[DFT-r2SCAN] monoclinic Cm(OH)2Br in P2_1/m: separation of the two highest valence bands in the VBM spin channel = 0.04 eV
[r²SCAN+U] BaCaCoO4 in P21/m: separation of the two highest valence bands in the VBM spin channel = 0.00 eV
[DFT-r2SCAN] trigonal Ag2F9Rb3 in P-3m1: separation of the two highest valence bands in the VBM spin channel = 0.00 eV
[DFT-r2SCAN] rhombohedral BaEu2O8P2 in R-3m: separation of the two highest valence bands in the VBM spin channel = 0.00 eV
[DFT-r2SCAN] triclinic ordered AgCd0.5Zn0.5F4 in P-1: separation of the two highest valence bands in the VBM spin channel = 0.04 eV
[r²SCAN+rVV10] orthorhombic Cs2PdRh2S4 in Fmmm: separation of the two highest valence bands in the VBM spin channel = 0.02 eV
[r²SCAN+U] FeF3 in Fd-3m: separation of the two highest valence bands in the VBM spin channel = 0.20 eV
[DFT-r2SCAN] monoclinic AsCu2O7V in Cm: separation of the two highest valence bands in the VBM spin channel = 0.03 eV
[r²SCAN+U+rVV10] Tl3CoCl5 in I4/mcm: separation of the two highest valence bands in the VBM spin channel = 0.00 eV
[r²SCAN+rVV10] rhombohedral EuI6Rb4 in R-3c: separation of the two highest valence bands in the VBM spin channel = 0.00 eV, depth of the opposite-spin valence-band top below the VBM = 2.83 eV
[DFT-r2SCAN] monoclinic Mg4MnS5 in C2/m: separation of the two highest valence bands in the VBM spin channel = 0.02 eV
[DFT-r2SCAN] Cs2LiHg3F12 in R-3: separation of the two highest valence bands in the VBM spin channel = 0.00 eV
[r²SCAN+rVV10] monoclinic C11H9ClCuN9 in P2_1/m: separation of the two highest valence bands in the VBM spin channel = 0.00 eV
[DFT-r2SCAN] triclinic Cl2F4RuTl2 in P-1: separation of the two highest valence bands in the VBM spin channel = 0.12 eV
[DFT-r2SCAN] PrGdAg2O4 in P-3m1: separation of the two highest valence bands in the VBM spin channel = 0.00 eV
[r²SCAN+rVV10] GdScH2Cl4 in P-6m2: separation of the two highest valence bands in the VBM spin channel = 0.54 eV
[r²SCAN+rVV10] orthorhombic CuFrGd2S4 in Cmcm: separation of the two highest valence bands in the VBM spin channel = 0.00 eV
[r²SCAN+rVV10] orthorhombic BaCaMnTe3 in Cmcm: separation of the two highest valence bands in the VBM spin channel = 0.00 eV
[DFT-r2SCAN] CaFe4Si6 in I-42m: separation of the two highest valence bands in the VBM spin channel = 0.02 eV
[r²SCAN+U] NiCoO3 in P-1: separation of the two highest valence bands in the VBM spin channel = 0.12 eV
[r²SCAN+U] rhombohedral NiO6Sc2Sn in R3: separation of the two highest valence bands in the VBM spin channel = 0.00 eV
[DFT-r2SCAN] monoclinic Ag2O4Sc in C2/c: separation of the two highest valence bands in the VBM spin channel = 0.00 eV
[r²SCAN+rVV10] EuMg2Sb2 in P-3m1: separation of the two highest valence bands in the VBM spin channel = 0.00 eV
[r²SCAN+U] monoclinic AlO6VY2 in P2_1/c: separation of the two highest valence bands in the VBM spin channel = 0.00 eV
[r²SCAN+U] Cs3FeO4 in Imm2: separation of the two highest valence bands in the VBM spin channel = 0.89 eV
[DFT-r2SCAN] monoclinic Ca2O6RuSc in P2_1/c: separation of the two highest valence bands in the VBM spin channel = 0.18 eV
[DFT-r2SCAN] tetragonal AcNpO8Pa2 in I-4m2: separation of the two highest valence bands in the VBM spin channel = 0.06 eV
[r²SCAN+U] monoclinic Mg2NiO6W in P2_1/c: separation of the two highest valence bands in the VBM spin channel = 0.00 eV
[r²SCAN+rVV10] YPuBr6 in C2: separation of the two highest valence bands in the VBM spin channel = 0.17 eV
[DFT-r2SCAN] SrCaCuO2Cl2 in I4mm: separation of the two highest valence bands in the VBM spin channel = 0.83 eV
[DFT-r2SCAN] orthorhombic YScCmSbO7 in Imma: separation of the two highest valence bands in the VBM spin channel = 0.45 eV
[r²SCAN+rVV10] monoclinic Cr2GeSe6Tl2 in C2/m: separation of the two highest valence bands in the VBM spin channel = 0.08 eV